Computed values

In the lab, unstrained HgTe (zincblende, F-43m) shows a bulk modulus of 43 GPa. We ran SevenNet-l3i5 (machine-learned potential) on wurtzite HgTe (in the unit cell of CdTe) and found that its bulk modulus B is 36 GPa.